First-principles data

## C18H16CoN6O2S2 (P-1)
r2SCAN+rVV10 results
rigidity modulus: 6.4 GPa
E: 17.0 GPa
Poisson ratio (ν): 0.34
calculated density: 1.70 g/cm3
bulk modulus B: 12.9 GPa
A^U: 11

## HfFeBr₆ (C2/c, monoclinic)
r2SCAN+U+rVV10 results
E above hull: 0.0 meV/atom
calculated density: 5.08 g/cm3
heat of formation with spin-orbit effects included: -1.301 eV/atom

## LaPtAgSn2 (P4/nmm)
DFT-r2SCAN results
ρ × λ (worst axis): 29.5 ×10⁻¹⁶ Ω m²

## MnCsP₄O₁₂ (P2₁, monoclinic)
r2SCAN+U results
hole effective density of states (Nv) at 300 K: 3.6e+20 cm^-3
E(VB) − E(VB−1) in the spin channel of the valence-band maximum: 0.00 eV
energy offset to the valence-band maximum of the other spin channel: 0.63 eV

## CsPO₂N₂H₄ (P4₃2₁2, tetragonal)
DFT-r2SCAN results
incompressibility: 22 GPa

## Ag₂LaSr₂ (P4/mbm, tetragonal)
DFT-r2SCAN results
remark: metallic, and in good metals electrons carry most of the heat
bulk modulus divided by modulus of rigidity: 2.49
longitudinal wave velocity: 3.04 km s⁻¹
sound velocity vT (shear mode): 1.56 km s⁻¹
mean sound speed: 1.74 km s⁻¹
TD: 162 K
minimum lattice contribution to the thermal conductivity: 0.33 W m⁻¹ K⁻¹

## Cu3O2(AsO4) (Cmc21)
DFT-r2SCAN results
enthalpy of formation: -0.86 eV/atom

## Rh₃NbTa₂ (Pmma, orthorhombic)
DFT-r2SCAN results
optical absorption per unit volume of a small spherical particle in water between 400 and 700 nm: 11 μm²/μm³
optical absorption per unit volume of a small spherical particle in water between 700 and 1350 nm: 4.2 μm²/μm³

## Cr₂Na₂AsS₆ (C2/m, monoclinic)
DFT-r2SCAN results
mean Bader effective charge QB of Na: 0.86 e
mean Bader effective charge QB of Cr: 1.42 e
mean Bader effective charge QB of As: 1.05 e
mean Bader effective charge QB of S: -0.94 e

## double perovskite CrMnLa₂O₆
r2SCAN+U results
remark: elastically unstable
single-crystal elastic constant C46: -20.3 GPa

## Ti3NiGa2 (P4/mmm)
DFT-r2SCAN results
ρ × λ (worst axis): 32.2 ×10⁻¹⁶ Ω m²

## TiFeIrAl (F-43m)
DFT-r2SCAN results
titanium 3d occupation number per atom: 2.9
centroid of the occupied Ti 3d PDOS (E_VBM = 0): -2.77 eV
iron 3d occupation number per atom: 7.0
centroid of the occupied Fe 3d PDOS (E_VBM = 0): -1.52 eV
iridium 5d occupation number per atom: 8.0
centroid of the occupied Ir 5d PDOS (E_VBM = 0): -3.79 eV